low-density a-InGaZnO<sub>4</sub> model with ρ = 5.53 g·cm⁻³, 24 Ga atoms, non-defective cell, melt-quench realization 2 | DFT (r2SCAN) (remark: not checked against measurements; a learned potential made the glass) | standard deviation of per-atom Ga 1s binding-energy shifts in the initial-state approximation: 0.24 eV | initial-state min(E<sub>B</sub>) − ⟨E<sub>B</sub>⟩ for Ga 1s: -0.64 eV | initial-state E<sub>B</sub>,max − ⟨E<sub>B</sub>⟩ for the Ga 1s level of these atoms: 0.54 eV
amorphous oxide with a metal composition of In:Ga:Zn = 10:1:1, 6 Ga atoms, non-defective cell, melt-quench realization 4 | DFT (r2SCAN) (remark: not checked against measurements; a learned potential made the glass) | standard deviation of per-atom Ga 1s binding-energy shifts in the initial-state approximation: 0.17 eV | initial-state min(E<sub>B</sub>) − ⟨E<sub>B</sub>⟩ for Ga 1s: -0.19 eV | initial-state E<sub>B</sub>,max − ⟨E<sub>B</sub>⟩ for the Ga 1s level of these atoms: 0.31 eV